Computed values

Q: What does r2SCAN give for AlGe2Y5 (I4/mcm, no. 140)?
A: The (ρλ)_max (worst transport axis) is 60.8 ×10⁻¹⁶ Ω m².

Q: What does r2SCAN give for BaCa2Cu (P4/mmm, no. 123)?
A: The (ρλ)_max (worst transport axis) is 184 ×10⁻¹⁶ Ω m².

Q: What does r²SCAN+rVV10 give for BaHNa (P4/nmm, no. 129)?
A: The (ρλ)_max (worst transport axis) is 74.9 ×10⁻¹⁶ Ω m².

Q: What does r2SCAN give for AgCa4 (I-42d, no. 122)?
A: The (ρλ)_max (worst transport axis) is 30.1 ×10⁻¹⁶ Ω m² and the degree of transport spin polarisation is 22 %.

Q: What does r²SCAN+rVV10 give for PdSr8Zn2 (C2/m, no. 12)?
A: The (ρλ)_max (worst transport axis) is 65.1 ×10⁻¹⁶ Ω m².

Q: What does r2SCAN give for CaCu5-type Co5Gd?
A: The (ρλ)_max (worst transport axis) is 12.1 ×10⁻¹⁶ Ω m² and the degree of transport spin polarisation is 37 %.

Task: estimate the r2SCAN result for La4RhAu (P4/mcc).
Answer: (ρλ)_max (worst transport axis) 23.6 ×10⁻¹⁶ Ω m²

Task: estimate the r2SCAN result for Ca3Ge2 (P4/mbm, no. 127).
Answer: (ρλ)_max (worst transport axis) 102 ×10⁻¹⁶ Ω m²

Q: What does r2SCAN give for Ca6PdAg (I4/mmm)?
A: The (ρλ)_max (worst transport axis) is 40.2 ×10⁻¹⁶ Ω m².

Q: What does r²SCAN+rVV10 give for Ba6AgN3 (P-1)?
A: The (ρλ)_max (worst transport axis) is 420 ×10⁻¹⁶ Ω m².

Q: What does r2SCAN give for Co9MgY2 (R3m, no. 160)?
A: The (ρλ)_max (worst transport axis) is 21.7 ×10⁻¹⁶ Ω m² and the degree of transport spin polarisation is 55 %.

Q: What does r2SCAN give for AlLa4Mg3 (P4/mmm, no. 123)?
A: The (ρλ)_max (worst transport axis) is 56.9 ×10⁻¹⁶ Ω m².